DFT results

At the r2SCAN with half a core hole level, an O atom (neighbours Zn at 1.87 Å (which has 4 O), In at 2.16 Å (6 O), In at 2.25 Å (5 O), In at 2.26 Å (5 O); 2.75 Å from the defect) at an O vacancy (charge +2; the missing O was bonded to 3 In and 1 Zn; nearest metals In at 2.2 Å, In at 2.2 Å, In at 2.4 Å, Zn at 2.9 Å and In at 3.6 Å) in amorphous oxide with a metal composition of In:Ga:Zn = 2:1:1 (remark: such values missed their lab check; a learned potential made the glass; includes a lasting rearrangement of the glass) shows a shift of the onset of the O K-edge absorption (relative to the same atom without the defect) of 0.10 eV and a shift of the centroid of the O K-edge absorption (relative to the same atom without the defect) of 0.21 eV.
According to GGA-PBEsol, vulcanite copper(II) telluride (crystal structure from r²SCAN, cell edges a, b, c in order of increasing length) (remark: without dispersion, so weakly bound layers or chains may lie too far apart; the lattice has imaginary phonons at 295 K in one or more functionals) has a mean Fermi velocity of 8.68 ×10⁵ m/s.
According to rev-vdW-DF2, CH3NCCH2* on Si-terminated IrSi(011) (setting with b < a < c) (remark: this method missed its lab check on binding energies) has a harmonic free energy of adsorption at 10 Pa (200 °C) of -1.15 eV, a harmonic free energy of adsorption at 10 Pa (300 °C) of -0.85 eV and a harmonic free energy of adsorption at 10 Pa (400 °C) of -0.55 eV.
At the ωB97M-V//ωB97X-D3(BJ) level, gaseous IrCp(OH2) (name: aqua(cyclopentadienyl)iridium) (remark: a ground state's spin is unsure) shows a change in the cation's energy on relaxing from the neutral's geometry of -0.33 eV.